trigonal ordered CdS0.25Se0.5Te0.25 (space group P3m1), +1% biaxial strain in the (0001) plane by DFT-PBEsol => average volume per atom 29.1 A^3/atom
SiSn2GeO8 (space group Cmm2) by DFT-PBE => average electron effective mass 0.21 m₀